Calculated properties

Compound  System  Functional  Remark  Transition level above valence band of monolayer MoS2 (0/-1) [eV]
O dangling bond backed by a single Si near the interface of amorphous SiO2 deposited on monolayer MoS2  3.4 Å into the amorphous SiO2 from interface 2  HISS  one site in one model; the same calculation in HSE06 missed its lab check  1.04